DFT results

Task: estimate the SCAN+rVV10 result for La2O3 (R-3c) (remark: doubtful: it includes the strain energy of another functional's geometry).
Answer: relative energy E_rel (reference: P-3m1 structure) 58.88 meV per atom